gaseous ZrCl3(NiPr2)⁻ (doublet, anion of: trichloro(diisopropylamido)zirconium) was studied in ωB97X-D3(BJ), where its Hirshfeld α−β spin population on the diisopropylamido ligand equals 0.07.